Computed values

According to r²SCAN, Au3LaCa in Cmcm, no. 63 has an Au–Au nearest-neighbor distance of 2.73 Å, a nearest-neighbour Ca–Au distance of 3.05 Å and a nearest-neighbour La–Au distance of 3.25 Å.